First-principles data

A suspended 0.58 nm diameter [001]-oriented nanowire of orthorhombic Ru2Si [#62] (15 atoms per repeat, as Ru10Si5, 300 K, current along the wire) was studied in DFT-r2SCAN (remark: not checked against measurements; partly reconstructed from the ideal cut; magnetic here, unlike the bulk, perhaps spuriously; functionals differ widely on its moments), where its ballistic conductance Gb with EF shifted by -0.2 eV equals 1.64 G₀, its ballistic conductance Gb with EF shifted by -0.1 eV equals 0.559 G₀, its ballistic conductance Gb with EF shifted by +0.1 eV equals 0.536 G₀ and its ballistic conductance Gb with EF shifted by +0.2 eV equals 0.796 G₀.
A suspended 0.58 nm diameter [110]-oriented nanowire of cubic Nb3Al [#223] (11 atoms per repeat, as Al3Nb8, 300 K, current along the wire) was studied in PBEsol + non-self-consistent spin-orbit coupling on rescaled r²SCAN geometries (remark: not checked against measurements; partly reconstructed from the ideal cut; functionals differ widely on its moments; very sensitive to the Fermi level; run without spin, though it may be magnetic), where its conductance in the ballistic limit equals 1.42 G₀, its G_ballistic/A equals 0.425 ×10¹⁵ S/m², its per-area ballistic conductance ratio (G/A)/(G/A)_bulk equals 0.454 and its electrical conductivity normalized to the bulk value for the same constant relaxation time equals 0.243.
Within PBEsol on rescaled r²SCAN geometries, a suspended 0.77 nm diameter [111]-oriented nanowire of cubic ScAl [#221] (14 atoms per repeat, as Al7Sc7, 300 K, current along the wire) (remark: not checked against measurements; partly reconstructed from the ideal cut; very sensitive to the Fermi level) is found to have a conductance in the ballistic limit of 2.30 G₀, a G_ballistic/A of 0.394 ×10¹⁵ S/m², a per-area ballistic conductance ratio (G/A)/(G/A)_bulk of 1.05, an electrical conductivity normalized to the bulk value for the same constant relaxation time of 0.662 and a G↑/(G↑ + G↓) in the ballistic limit (↑ = majority spin) of 47 %.
A suspended 2 nm diameter [110]-oriented nanowire of tetragonal MoSi2 [#139] (106 atoms per repeat, as Mo36Si70, 300 K, current along the wire) was studied in PBEsol on rescaled r²SCAN geometries (remark: not checked against measurements; functionals differ widely on its moments; its moments gain little, and may vanish with more k-points; the k-mesh may miscount a channel), where its ballistic conductance Gb with EF shifted by -0.2 eV equals 8.30 G₀, its ballistic conductance Gb with EF shifted by -0.1 eV equals 9.05 G₀, its ballistic conductance Gb with EF shifted by +0.1 eV equals 12.0 G₀ and its ballistic conductance Gb with EF shifted by +0.2 eV equals 10.3 G₀.
Within PBEsol + non-self-consistent spin-orbit coupling on rescaled r²SCAN geometries, a suspended 0.45 nm diameter [100]-oriented nanowire of tetragonal Ta2Si [#140] (6 atoms per repeat, as Ta4Si2, 300 K, current along the wire) (remark: not checked against measurements) is found to have a conductance in the ballistic limit of 2.11 G₀, a G_ballistic/A of 1.06 ×10¹⁵ S/m², a per-area ballistic conductance ratio (G/A)/(G/A)_bulk of 4.12 and an electrical conductivity normalized to the bulk value for the same constant relaxation time of 4.57.
Within PBEsol on rescaled r²SCAN geometries, a suspended 0.62 nm diameter [100]-oriented nanowire of cubic TaC [#225] (12 atoms per repeat, as Ta6C6, 300 K, current along the wire) (remark: not checked against measurements) is found to have a ballistic conductance Gb with EF shifted by -0.2 eV of 3.01 G₀, a ballistic conductance Gb with EF shifted by -0.1 eV of 3.12 G₀, a ballistic conductance Gb with EF shifted by +0.1 eV of 3.63 G₀ and a ballistic conductance Gb with EF shifted by +0.2 eV of 3.88 G₀.
A free-standing 0.59 nm diameter [001] nanowire of W2N [I41/amd] (18 atoms per repeat, as W12N6, 300 K, current along the wire) was studied in PBEsol on rescaled r²SCAN geometries (remark: not checked against measurements; functionals differ widely on its moments; very sensitive to the Fermi level), where its ballistic conductance Gb with EF shifted by -0.2 eV equals 2.67 G₀, its ballistic conductance Gb with EF shifted by -0.1 eV equals 1.79 G₀, its ballistic conductance Gb with EF shifted by +0.1 eV equals 1.23 G₀ and its ballistic conductance Gb with EF shifted by +0.2 eV equals 1.26 G₀.
A free-standing 0.77 nm diameter [001] nanowire of Pt2Si [I4/mmm] (18 atoms per repeat, as Pt12Si6, 300 K, current along the wire) was studied in PBEsol + non-self-consistent spin-orbit coupling on rescaled r²SCAN geometries (remark: not checked against measurements; run without spin, though it may be magnetic), where its conductance in the ballistic limit equals 1.91 G₀, its G_ballistic/A equals 0.320 ×10¹⁵ S/m², its per-area ballistic conductance ratio (G/A)/(G/A)_bulk equals 0.344 and its electrical conductivity normalized to the bulk value for the same constant relaxation time equals 0.0635.
A suspended 1.52 nm diameter [111]-oriented nanowire of cubic Ir [#225] (85 atoms per repeat, 300 K, current along the wire) was studied in DFT-r2SCAN (remark: not checked against measurements), where its conductance in the ballistic limit equals 11.1 G₀, its G_ballistic/A equals 0.472 ×10¹⁵ S/m², its per-area ballistic conductance ratio (G/A)/(G/A)_bulk equals 0.250 and its electrical conductivity normalized to the bulk value for the same constant relaxation time equals 0.0507.
A suspended 0.86 nm diameter [001]-oriented nanowire of orthorhombic IrSi [#62] (26 atoms per repeat, as Ir13Si13, 300 K, current along the wire) was studied in DFT-r2SCAN (remark: not checked against measurements), where its ballistic conductance Gb with EF shifted by -0.2 eV equals 2.11 G₀, its ballistic conductance Gb with EF shifted by -0.1 eV equals 2.48 G₀, its ballistic conductance Gb with EF shifted by +0.1 eV equals 2.31 G₀ and its ballistic conductance Gb with EF shifted by +0.2 eV equals 2.81 G₀.